r2SCAN meta-GGA gives trigonal Rb$_2$Hg$_7$ in P-3m1 a mean atomic volume of 31.4 A^3/atom.
r2SCAN+U gives rhombohedral LiPm$_2$FeO$_6$ in R-3 an electron density-of-states effective mass of 3.9 m₀, a N$_c$ at 300 K of 1.9e+20 cm⁻³, a ΔE to next CB (same spin) of 0.11 eV, a hole effective mass m$_p$* of 1.7 m₀, a hole density-of-states effective mass of 2.2 m₀ and a N$_v$ at 300 K of 8e+19 cm⁻³.
r2SCAN meta-GGA gives tetragonal Y$_2$FeZn in P4/mmm a wavelength of the reflectance dip of 570 nm and a reflectance R(λ$_{dip}$) of 37 %.
r2SCAN meta-GGA gives rhombohedral LaIr$_{12}$B$_6$ in R-3m a 5d orbital population per La atom (occupied states) of 1.9, a centroid of the occupied La 5d PDOS (E$_F$ = 0) of -3.15 eV, a 4f orbital population per La atom (occupied states) of 0.2, a centroid of the occupied La 4f PDOS (E$_F$ = 0) of -1.76 eV, a 5d orbital population per Ir atom (occupied states) of 7.8 and a centroid of the occupied Ir 5d PDOS (E$_F$ = 0) of -3.84 eV.
r2SCAN meta-GGA gives Zr4Bi2AsP in P-3m1 a real permittivity ε′ at 633 nm of 6.1 and an ε″(633 nm) of 17.
r2SCAN meta-GGA predicts that the 151Eu Mössbauer resonance in monoclinic Eu$_3$ReO$_6$ in P2$_1$/c has a mean isomer shift δ with respect to EuF$_3$ of -6.6 mm/s.
r2SCAN+rVV10 gives monoclinic Ga$_3$ZrCl$_7$ in Cm an E$_f$ of -1.41 eV/atom.
r2SCAN+rVV10 gives monoclinic RbTlHfS$_3$ in P2$_1$/m a nearest-neighbour bond length d(Hf–S) of 2.45 Å, a nearest-neighbour bond length d(Tl–S) of 2.93 Å and a nearest-neighbour bond length d(Rb–S) of 3.27 Å.